r2SCAN+rVV10 run on hydroxylated wurtzite ZnO(0001) (5.6 bridging OH/nm²), surface O atom (bonded to Zn, and to Sn of the adsorbate; accepting an H bond from O; 0.5 Å above the adsorbate-free surface's top heavy atom) beside the adsorbed product of the step O-Sn(NMe2)3* + H2O → O-Sn(NMe2)2(OH)* + HNMe2 (earlier: Sn(NMe2)4 binds at O-H and loses NMe2 as HNMe2), coverage 0.92 per nm² (remark: the slab has an unscreened polarization field; the product may have lower forms) finished: O-Zn bond distance = 1.91 Å, O–Sn(ads) bond length = 1.94 Å, d(H···A) of the H-bond accepted from O = 1.94 Å